Calculated properties

monoclinic lead selenide (PbSe) in C2/m; rVV10; incompressibility 26 GPa [measured: PbSe (cubic, Fm-3m): bulk modulus 54 GPa (from single-crystal elastic constants)]